Simulation summary

compound & case & functional & remark & enthalpy at 298 K relative to the separated reactants [kJ/mol] \\
\hline
intermediate of the gas-phase ligand exchange Ir(acac)(CO)2 + SiH2Cl2 → IrCl(CO)2 + SiH2ClOC(CH3)(CHC(CH3)(O)) & singlet, with both the old and the new bonds; acac: acetylacetonate & PW6B95-D3(BJ)//ωB97X-D3(BJ) & not checked against measurements & 81.0 \\
reactant adduct in the vapor-phase ligand-exchange step Nb(CH$_3$)$_3$Cl$_2$ + SiH$_2$Cl$_2$ → Nb(CH$_3$)$_2$Cl$_3$ + SiH$_2$ClCH$_3$ & S = 0 & PBE0-D3(BJ)//ωB97X-D3(BJ) & not checked against measurements & -12.5 \\